Crystal; Symmetry; Theory; Theoretical smallest direct band-gap energy Eg,dir [eV]
RbPbBr₃; Cmcm, orthorhombic; DFT-HSE06; 3.65